Calculated properties

Calculations on double perovskite La₂MgO₆Sn with r²SCAN yield a principal component of the electric field gradient at the lanthanum site of -12.6 ×10²¹ V/m², a ηQ(La) of 0.18, a La quadrupolar coupling constant CQ (absolute value) of 62.6 MHz, a highest La NQR frequency of 13.4 MHz, a principal component of the electric field gradient at the magnesium site of -0.117 ×10²¹ V/m² and a ηQ(Mg) of 0.91.